Calculated properties

[DFT-r2SCAN] Ga₃GeLa₂ (space group Pmm2, No. 25): interband ε2 at 3 eV = 17, interband ε2 at 5 eV = 9.1
[DFT-r2SCAN] Ca₂LaPt₃ (space group Cmmm, No. 65): mean Ca Bader volume = 12.9 Å3, mean La Bader volume = 19.8 Å3, mean Pt Bader volume = 29.0 Å3
[DFT-r2SCAN] Au₃GaIn₂ (space group C2/c, No. 15): width of the hyperbolic frequency range = 0.00 eV, avg. Im ε_inter for λ from 800 to 2500 nm = 55
[DFT-r2SCAN] AlCa₂P₂Rh₅ (space group P4/mbm, No. 127): mean Ca Bader volume = 11.6 Å3, mean Rh Bader volume = 19.3 Å3, mean Al Bader volume = 10.3 Å3, mean P Bader volume = 13.1 Å3
[r2SCAN+rVV10] Bi₂HgSn₂ (space group C2/m, No. 12): Hg 5d electron count per atom (filled states) = 9.9, occupied Hg 5d band center relative to the Fermi level = -7.43 eV, Sn 5s electron count per atom (filled states) = 1.6, occupied Sn 5s band center relative to the Fermi level = -6.94 eV, Sn 5p electron count per atom (filled states) = 2.5, occupied Sn 5p band center relative to the Fermi level = -3.13 eV
[DFT-HSE06] Bi₂NaO₆Os (space group R3, No. 146): calculated energy band gap = 2.09 eV
[DFT-r2SCAN] AuCa₃Ga₃ (space group C2/m, No. 12): real dielectric function ε1(633 nm) = -5.0, ε2 at 633 nm = 16
[DFT-r2SCAN] TiNi9Al2 (space group P4/mmm): bare Drude plasma energy = 2.88 eV, lowest principal unscreened plasma frequency = 2.54 eV, lowest plasmon energy = 13.78 eV, Q_LSP (−ε′/ε″) at 633 nm = 0.36, opaque-surface solar absorptance α_sol = 35 %, daylight transmission at 10 nm thickness = 16 %
[DFT-r2SCAN] AlLaNi₂ (space group P6₃/mmc, No. 194): average Bader charge of La = 1.38 e, average Bader charge of Ni = -1.37 e, average Bader charge of Al = 1.35 e
[DFT-r2SCAN] CuInLaZn (space group F4̄3m, No. 216): CIE 1976 lightness = 82, CIELAB red-green coordinate a* = 2, b* = 13, metric chroma C*ab = 14
[DFT-r2SCAN] Al₂S₄Te (space group I4/m, No. 87): Al 3p electron count per atom (filled states) = 1.6, Te 5s electron count per atom (filled states) = 2.0, normalized first moment of the occupied Te 5s projected density of states about the VBM = -10.08 eV, Te 5p electron count per atom (filled states) = 3.6, normalized first moment of the occupied Te 5p projected density of states about the VBM = -2.37 eV, S 3p electron count per atom (filled states) = 4.7
[DFT-r2SCAN] GaIr₃Sc₂ (space group P3̄m1, No. 164) (remark: metallic, and in good metals electrons carry most of the heat): K/G = 2.03, speed of sound (longitudinal) = 5.02 km/s, sound velocity vT (shear mode) = 2.74 km/s, Debye velocity = 3.05 km/s, Debye temperature = 365 K, amorphous limit of the lattice thermal conductivity = 0.94 W/m·K
[DFT-r2SCAN] Ba₄Ge₅Si₂ (space group P2/m, No. 10): avg. Im ε_inter for λ from 800 to 2500 nm = 27
[DFT-r2SCAN] YIr6Ge3Si (space group P-6m2): interband ε2 at 0.5 eV = 44, interband ε2 at 0.75 eV = 30, interband ε2 at 1 eV = 25, interband ε2 at 1.25 eV = 24, interband ε2 at 1.5 eV = 21, interband ε2 at 2 eV = 20
[DFT-r2SCAN] Y6MgRu2 (space group Immm) (remark: metallic, and in good metals electrons carry most of the heat): K/G = 2.16, speed of sound (longitudinal) = 4.22 km/s, sound velocity vT (shear mode) = 2.26 km/s, Debye velocity = 2.53 km/s, Debye temperature = 252 K, amorphous limit of the lattice thermal conductivity = 0.55 W/m·K
[DFT-r2SCAN] ZrCu6Ga6 (space group Immm): average Bader charge of Zr = 1.45 e, average Bader charge of Cu = -0.24 e, average Bader charge of Ga = -0.01 e